Within DFT (PBE), Ge₄Ni₄Tm₃ (space group Immm) is found to have a ΔEf of -0.7 eV/atom.